Computed values

wurtzite GaN (P63mc), B on Ga's site next to Mn on Ga's site, in its lowest form at each charge by hybrid DFT (HSE06) (remark: not checked against measurements) → relaxation volume (charge -1, Fermi level at the valence band top) -9.2 Å³, relaxation volume (charge -1, Fermi level at the conduction band bottom) -15.3 Å³, slope of the formation energy with tensile biaxial strain in the (001) plane (charge -1, Fermi level at the valence band top) 187 meV/%, slope of the formation energy with tensile strain under uniaxial stress along [100] (charge -1, Fermi level at the valence band top, minimum over orientations) 41 meV/%, slope of the formation energy with tensile strain under uniaxial stress along [100] (charge -1, Fermi level at the valence band top, maximum over orientations) 77 meV/%
4H-SiC, Be_Si-F_i, minimum-energy configuration at every charge state by hybrid DFT (HSE06) (remark: not checked against measurements) → relaxation volume (charge -1, Fermi level at the valence band top) 8.1 Å³, relaxation volume (charge -1, Fermi level at the conduction band bottom) 7.7 Å³, slope of the formation energy with tensile biaxial strain in the (001) plane (charge -1, Fermi level at the valence band top) 13 meV/%, slope of the formation energy with tensile strain under uniaxial stress along [100] (charge -1, Fermi level at the valence band top, minimum over orientations) -2 meV/%, slope of the formation energy with tensile strain under uniaxial stress along [100] (charge -1, Fermi level at the valence band top, maximum over orientations) 20 meV/%
monoclinic HfO2, Sn_Hf-N_i, minimum-energy configuration at every charge state by DFT (r2SCAN) (remark: not checked against measurements) → relaxation volume (charge -1, Fermi level at the valence band top) 4.3 Å³, relaxation volume (charge -1, Fermi level at the conduction band bottom) 3.4 Å³, slope of the formation energy with tensile biaxial strain in the (001) plane (charge -1, Fermi level at the valence band top) -149 meV/%, slope of the formation energy with tensile strain under uniaxial stress along [100] (charge -1, Fermi level at the valence band top) -46 meV/%